DFT results

Crystal, Space group, Method, Remark, Formation energy [eV/atom]
Ba2Rh2Zn, No. 71, DFT (LDA), doubtful: it includes the strain energy of another functional's geometry, -0.27